formula  case  functional  remark  min. In-Se bond length (In CN 4) [angstrom]  longest In–Se bond distance at the 4-coordinate In site [angstrom]  min. In-Se bond length (In CN 6) [angstrom]  longest In–Se bond distance at the 6-coordinate In site [angstrom]
1L α-In2Se3  at -1% biaxial strain, uniform polarization reversal at fixed lattice, at the transition state  r²SCAN+rVV10  not checked against measurements  2.53  2.65  2.63  3.09